Simulation summary

Crystal, Case, Functional, Remark, Energy change on reactant adsorption (adsorbed minus separated) [eV], "Reaction energy after byproduct desorption, relative to the separated reactants [eV]", "ΔE_rxn (separated reactants → separated products, best site found) [eV]", E(adsorbed products before desorption) − E(separated reactants) [eV], ΔE for desorption of the volatile product [eV]
α-cristobalite SiO2(101) with 4.9 single silanols per nm², "reaction O-Si(OEt)3* + H2O2 → O-Si(OEt)2(OOH)* + EtOH (co-reactant's ligand exchange; following O-H* + Si(OEt)4 → O-Si(OEt)3* + EtOH; the grafted Si is bonded to one O of the surface), 1.63 nm² cell", r²SCAN+rVV10, not checked against measurements, -0.75, 0.43, 0.10, -0.43, 0.86